According to PBEsol+DMFT, MnZnSnSe4 [Imma] has a largest screened d-shell local moment in the paramagnetic phase of 4.461 Bohr magnetons and a largest instantaneous d-shell magnetic moment of 4.507 Bohr magnetons. At the PBEsol+DMFT level, ZnAgCr4Se8 [F-43m] shows a largest screened d-shell local moment in the paramagnetic phase of 3.230 Bohr magnetons and a largest instantaneous d-shell magnetic moment of 3.449 Bohr magnetons. According to PBEsol+DMFT, Ni2Y7Te2 [Imm2] has a largest screened d-shell local moment in the paramagnetic phase of 0.030 Bohr magnetons, a largest instantaneous d-shell magnetic moment of 1.034 Bohr magnetons and a mass enhancement m*/m of 1.029. According to PBEsol+DMFT, Fe3V [Fmmm] has a largest screened d-shell local moment in the paramagnetic phase of 1.144 Bohr magnetons, a largest instantaneous d-shell magnetic moment of 2.086 Bohr magnetons and a mass enhancement m*/m of 2.382. At the PBEsol+DMFT level, Ni4Co2Zr(101) [I4/mmm] (11.0 Å thick film) shows a largest screened d-shell local moment in the paramagnetic phase of 1.071 Bohr magnetons, a largest instantaneous d-shell magnetic moment of 1.685 Bohr magnetons and a mass enhancement m*/m of 2.166. At the PBEsol+DMFT level, Sb incorporated on the Mo sublattice (Sb_Mo) in Mo3Ni2O8 [P6_3mc] (on 1 of 6 sublattice sites) shows a largest screened d-shell local moment in the paramagnetic phase of 1.919 Bohr magnetons and a largest instantaneous d-shell magnetic moment of 1.948 Bohr magnetons. At the PBEsol+DMFT level, Ir incorporated on the Rh sublattice (Ir_Rh) in RhInF6 [R-3] (on 1 of 4 sublattice sites) shows a largest screened d-shell local moment in the paramagnetic phase of 0.011 Bohr magnetons and a largest instantaneous d-shell magnetic moment of 0.777 Bohr magnetons. According to PBEsol+DMFT, SnCr3 [Pm-3n] has a largest screened d-shell local moment in the paramagnetic phase of 0.363 Bohr magnetons, a largest instantaneous d-shell magnetic moment of 2.098 Bohr magnetons and a mass enhancement m*/m of 1.451. According to PBEsol+DMFT, FePd2Cu [P4/mmm] has a largest screened d-shell local moment in the paramagnetic phase of 2.877 Bohr magnetons and a largest instantaneous d-shell magnetic moment of 3.000 Bohr magnetons. According to PBEsol+DMFT, H4CrO2Cl2 [C2/m] (remark: not the ground state) has a largest screened d-shell local moment in the paramagnetic phase of 3.924 Bohr magnetons and a largest instantaneous d-shell magnetic moment of 3.973 Bohr magnetons. At the PBEsol+DMFT level, Mn2YSi2(100) [I4/mmm] (3.8 Å thick film) shows a largest screened d-shell local moment in the paramagnetic phase of 2.863 Bohr magnetons and a largest instantaneous d-shell magnetic moment of 3.167 Bohr magnetons. At the PBEsol+DMFT level, the neutral Cr self-interstitial (Cr_i) in CdCrO6I [P312] (simulation box of 27 atoms) (remark: not the ground state) shows a largest screened d-shell local moment in the paramagnetic phase of 2.871 Bohr magnetons and a largest instantaneous d-shell magnetic moment of 3.046 Bohr magnetons. At the PBEsol+DMFT level, Ir incorporated on the vanadium sublattice (Ir_V) in alpha-copper(II) orthovanadate [P-1] (on 1 of 4 sublattice sites) shows a largest screened d-shell local moment in the paramagnetic phase of 0.920 Bohr magnetons and a largest instantaneous d-shell magnetic moment of 1.444 Bohr magnetons. At the PBEsol+DMFT level, Pt substituting for Ni (site 1 of 4) in Mn3Fe3Co2Ni4 [P4mm] (25% Pt) shows a largest screened d-shell local moment in the paramagnetic phase of 2.829 Bohr magnetons and a largest instantaneous d-shell magnetic moment of 3.178 Bohr magnetons. According to PBEsol+DMFT, a neutral Rb vacancy (V_Rb) in MnRb2Se2 [Ibam] (simulation box of 30 atoms) (remark: not the ground state) has a largest screened d-shell local moment in the paramagnetic phase of 4.768 Bohr magnetons and a largest instantaneous d-shell magnetic moment of 4.793 Bohr magnetons. At the PBEsol+DMFT level, Al3CuMo2 [P6_3/mmc] shows a largest screened d-shell local moment in the paramagnetic phase of 0.156 Bohr magnetons, a largest instantaneous d-shell magnetic moment of 1.796 Bohr magnetons and a mass enhancement m*/m of 1.147. According to PBEsol+DMFT, Al2MnFe [P4/mmm] has a largest screened d-shell local moment in the paramagnetic phase of 2.542 Bohr magnetons and a largest instantaneous d-shell magnetic moment of 2.938 Bohr magnetons. At the PBEsol+DMFT level, Al5CoMn4 [P4/mmm] shows a largest screened d-shell local moment in the paramagnetic phase of 2.548 Bohr magnetons and a largest instantaneous d-shell magnetic moment of 2.959 Bohr magnetons. According to PBEsol+DMFT, Mn3N(11-20) [P-6m2] (6.4 Å thick film) has a largest screened d-shell local moment in the paramagnetic phase of 3.928 Bohr magnetons and a largest instantaneous d-shell magnetic moment of 4.007 Bohr magnetons. According to PBEsol+DMFT, OsMoV2 [Fm-3m] has a largest screened d-shell local moment in the paramagnetic phase of 0.095 Bohr magnetons, a largest instantaneous d-shell magnetic moment of 1.783 Bohr magnetons and a mass enhancement m*/m of 1.130. At the PBEsol+DMFT level, O incorporated on the F sublattice (O_F) in rhodium trifluoride [Fd-3m] (doped with 4.17% oxygen) shows a largest screened d-shell local moment in the paramagnetic phase of 0.258 Bohr magnetons and a largest instantaneous d-shell magnetic moment of 1.102 Bohr magnetons. According to PBEsol+DMFT, Mn2FeGaC [P2/m] has a largest screened d-shell local moment in the paramagnetic phase of 2.517 Bohr magnetons and a largest instantaneous d-shell magnetic moment of 2.975 Bohr magnetons. At the PBEsol+DMFT level, CoRhRu [I4mm] shows a largest screened d-shell local moment in the paramagnetic phase of 0.473 Bohr magnetons, a largest instantaneous d-shell magnetic moment of 1.602 Bohr magnetons and a mass enhancement m*/m of 1.533. According to PBEsol+DMFT, neutral H in an interstitial position (H_i) in CoCa5O6 [C2/m] (simulation box of 36 atoms) has a largest screened d-shell local moment in the paramagnetic phase of 2.923 Bohr magnetons and a largest instantaneous d-shell magnetic moment of 2.939 Bohr magnetons. At the PBEsol+DMFT level, a (110)-cut slab of AlCo2Mn (film thickness ~10 Å) shows a largest screened d-shell local moment in the paramagnetic phase of 3.482 Bohr magnetons and a largest instantaneous d-shell magnetic moment of 3.654 Bohr magnetons. At the PBEsol+DMFT level, Ni3Pt2 [Pm] shows a largest screened d-shell local moment in the paramagnetic phase of 0.470 Bohr magnetons, a largest instantaneous d-shell magnetic moment of 1.061 Bohr magnetons and a mass enhancement m*/m of 2.050. At the PBEsol+DMFT level, YNbN2 [P63/mmc] shows a largest screened d-shell local moment in the paramagnetic phase of 0.000 Bohr magnetons and a largest instantaneous d-shell magnetic moment of 1.581 Bohr magnetons. According to PBEsol+DMFT, Re incorporated on the Al sublattice (Re_Al) in Heusler AlCo2Ti (on 1 of 8 sublattice sites) has a largest screened d-shell local moment in the paramagnetic phase of 0.600 Bohr magnetons and a largest instantaneous d-shell magnetic moment of 1.589 Bohr magnetons. According to PBEsol+DMFT, Au incorporated on the Ni sublattice (Au_Ni) in L12 Ni3Pt (on 1 of 24 sublattice sites) has a largest screened d-shell local moment in the paramagnetic phase of 0.387 Bohr magnetons and a largest instantaneous d-shell magnetic moment of 1.062 Bohr magnetons. At the PBEsol+DMFT level, GaAlIn2Ni12 [I4/mmm] shows a largest screened d-shell local moment in the paramagnetic phase of 0.201 Bohr magnetons, a largest instantaneous d-shell magnetic moment of 1.017 Bohr magnetons and a mass enhancement m*/m of 1.772. According to PBEsol+DMFT, a neutral Pt vacancy (site 1 of 2) in MnRhPt6 [I4/mmm] (32-atom cell) has a largest screened d-shell local moment in the paramagnetic phase of 4.041 Bohr magnetons and a largest instantaneous d-shell magnetic moment of 4.130 Bohr magnetons. According to PBEsol+DMFT, La4CoSb2 [Cmmm] has a largest screened d-shell local moment in the paramagnetic phase of 0.047 Bohr magnetons, a largest instantaneous d-shell magnetic moment of 1.372 Bohr magnetons and a mass enhancement m*/m of 1.036.